r2SCAN gives the Ia-3 phase of In2O3 with niobium incorporated at 1.56% of its indium sites (4.8×10²⁰ dopants per cm³) (neutral dopant in a periodic supercell, site coordinated by 6 O, undoped r2SCAN lattice parameters, site symmetry 2, without SOC) (remark: not checked against measurements) a mean energy of the second-lowest Nb d level in the conduction band above the valence band edge of 4.23 eV, a bottom of the second Nb d level from the bottom in the conduction band, referenced to the valence band maximum of 3.92 eV, a top of the second-lowest Nb d-derived conduction-band level, measured from the valence band maximum of 4.40 eV, a filling of the second-lowest Nb d level in the conduction band of 0.0 % and a share on Nb of the second-lowest Nb d level in the conduction band of 46 %.